Computed values

We ran HSE06 at r2SCAN's lattice on Al on Si's site next to N on Si's site in diamond cubic Si (Fd-3m) (charge -1, Cs symmetry) and found that its mean distance from N to 2 Si neighbours (for the defect's N, 64-site cell, one k-point) is 1.801 Å and its bond length Al-N (at the defect, 64-site cell, one k-point) is 1.948 Å.